DFT results

GGA-PBEsol predicts that a sheet of MoSeTe has a ⟨d_NN⟩ of 2.586 angstrom, a thickness d from the bottommost to the topmost atom of 3.473 angstrom, an a-axis length of 3.380 angstrom and an average distance from the Mo site to its 6 nearest neighbors of 2.614 angstrom.